compound, symmetry, case, method, remark, specific surface energy [J/m2]
(010) orthorhombic AgSbSe surface, Pnma, film thickness 8.6 Å, PBEsol, -, 0.35
Zr6C5, C2/m, "(110) surface, 4.7 Å film", PET-MAD-S 1.6 (machine-learned potential), -, 2.71
(110) monoclinic Au3Sn2Bi2 surface, C2/m, film thickness 8.1 Å, HSE06, doubtful: it includes the strain energy of another functional's geometry, 0.41
(11-20) rhombohedral MgRh4Zn3 surface, R-3m, film thickness 10.6 Å, r2SCAN+rVV10, -, 2.13